DFT results

N2H4 adsorbed on a full inhibitor layer of acetic acid (bound by AcOH + OH* → C2H3O2* + H2O; 0.7 per nm²) on methylated amorphous SiO2 as a model for SiOCH, with 2.8 Si–CH3 nm⁻² and 1.4 OH nm⁻² (1.45 nm² periodic slab, gas held at 10 Pa) was studied in transition-state theory on rev-vdW-DF2//r2SCAN+rVV10 (remark: r2SCAN+rVV10 missed its lab check on layers' densities and losses; one patch of a glass that a learned potential made; the slab may have a lower form), where its log10 of the equilibrium fractional coverage by the intact molecule at 250 °C, ignoring reactions equals -8.7.
MoO2Cl2 adsorbed on a full inhibitor layer of butanoic acid (bound by nPrCOOH → C4H7O2* + ½ H2; 5.6 per nm²) on TiN(100) (clean surface) (1.78 nm² periodic slab, gas held at 10 Pa) was studied in transition-state theory on optB88-vdW//r2SCAN+rVV10 (remark: not checked against measurements; the adsorbed precursor is ionized, so this holds only at about one per cell; with estimated vibrations), where its log10 of the equilibrium fractional coverage by the intact molecule at 400 °C, ignoring reactions equals -7.2.
H2 adsorbed on amorphous HfO2 with 6.7 OH per nm², carrying the product of O-H* + Ru(EtCp)(dmpd) → O-Ru(EtCp)* + Hdmpd (1.19 nm² cell, gas at 10 Pa) was studied in transition-state theory on optB88-vdW//r2SCAN+rVV10 (remark: not checked against measurements; one patch of a glass that a learned potential made; the reference surface relaxed to a lower form), where its log10 of the equilibrium fractional coverage by the intact molecule at 250 °C, ignoring reactions equals -9.6.
Within transition-state theory on r2SCAN+rVV10, RuO4 adsorbed on a full inhibitor layer of butyl(dimethylamino)dimethylsilane (bound by SiMe2(nBu)(NMe2) → SiC8H20N* + ½ H2; 1.3 per nm²), less one molecule per cell, on bare Cu(111) surface (1.48 nm² periodic slab, gas held at 10 Pa) (remark: not checked against measurements; a better pose may have been missed; with estimated vibrations) is found to have a log10 of the equilibrium fractional coverage by the intact molecule at 250 °C, ignoring reactions of 0.0.
Within transition-state theory on r2SCAN+rVV10, bis(cyclopentadienyl)nickel adsorbed on silicon (100) surface, 2×1 dimer reconstruction, with one hydrogen atom on each dimer atom (1.18 nm² periodic slab, gas held at 10 Pa) (remark: not checked against measurements) is found to have a log10 of the equilibrium fractional coverage by the intact molecule at 250 °C, ignoring reactions of -8.1.
Within transition-state theory on optB88-vdW//r2SCAN+rVV10, WF6 adsorbed on a full inhibitor layer of acetic acid (bound by AcOH → C2H3O2* + ½ H2; 7.4 per nm²) on bare W(110) surface (1.48 nm² periodic slab, gas held at 10 Pa) (remark: not checked against measurements; the adsorbed precursor is ionized, so this holds only at about one per cell; with estimated vibrations) is found to have a log10 of the equilibrium fractional coverage by the intact molecule at 400 °C, ignoring reactions of -4.8.
Tetrakis(dimethylamido)hafnium adsorbed on a full inhibitor layer of (dimethylamino)trimethylsilane (bound by SiMe3(NMe2) + H* → SiC3H9* + C2H7N; 2.8 per nm²), less one molecule per cell, on OH-terminated wurtzite ZnO(0001) with a bridging hydroxyl density of 5.6 nm⁻² (1.44 nm² periodic slab, gas held at 10 Pa) was studied in transition-state theory on optB88-vdW//r2SCAN+rVV10 (remark: not checked against measurements; the polar slab has an unscreened field; with estimated vibrations), where its log10 of the equilibrium fractional coverage by the intact molecule at 250 °C, ignoring reactions equals -3.6.
Within transition-state theory on rev-vdW-DF2//r2SCAN+rVV10, bis(N,N'-diisopropylacetamidinato)cobalt adsorbed on a-Si3N4 with 4.3 NH2/nm² and 4.3 NH/nm² (2.33 nm² periodic slab, gas held at 10 Pa) (remark: not checked against measurements; one patch of a glass that a learned potential made; the slab has a lower form) is found to have a log10 of the equilibrium fractional coverage by the intact molecule at 250 °C, ignoring reactions of -5.5.
Within transition-state theory on rev-vdW-DF2//r2SCAN+rVV10, HfCl4 adsorbed on bare RuO2(110) (1.18 nm² cell, gas at 10 Pa) (remark: this method missed its lab check on desorption; its electronic state is in doubt; r2SCAN+rVV10's magnetism here may be an artefact) is found to have a log10 of the equilibrium fractional coverage by the intact molecule at 250 °C, ignoring reactions of 0.0.
Within transition-state theory on optB88-vdW//r2SCAN+rVV10, tricarbonyl(trimethylenemethane)ruthenium adsorbed on a full inhibitor layer of (dimethylamino)trimethylsilane (bound by SiMe3(NMe2) → SiC3H9* + C2H6N*; 1.1 per nm²), less one molecule per cell, on Ru(0001), with a quarter layer of O in hcp hollows (2×2) (1.76 nm² cell, gas at 10 Pa) (remark: not checked against measurements; with estimated vibrations) is found to have a log10 of the equilibrium fractional coverage by the intact molecule at 250 °C, ignoring reactions of 0.0.
Bis(ethylcyclopentadienyl)ruthenium adsorbed on a full inhibitor layer of 3-hexyne (bound by hexyne + H* → C6H11*; 2.7 per nm²) on amorphous MoO3 with 4.1 OH per nm² (a model of molybdenum's native oxide) (1.46 nm² cell, gas at 10 Pa) was studied in transition-state theory on rev-vdW-DF2//r2SCAN+rVV10 (remark: not checked against measurements; one patch of a glass that a learned potential made; with estimated vibrations), where its log10 of the equilibrium fractional coverage by the intact molecule at 250 °C, ignoring reactions equals -9.5.
Within transition-state theory on HSE06-D3(BJ)//r2SCAN+rVV10, (cyclopentadienyl)tris(dimethylamido)hafnium adsorbed on wurtzite CoO(0001) with 5.7 bridging OH per nm² (a model of native cobalt oxide) (1.40 nm² periodic slab, gas held at 10 Pa) (remark: not checked against measurements; includes a rearrangement of the surface) is found to have a log10 of the equilibrium fractional coverage by the intact molecule at 250 °C, ignoring reactions of -4.1.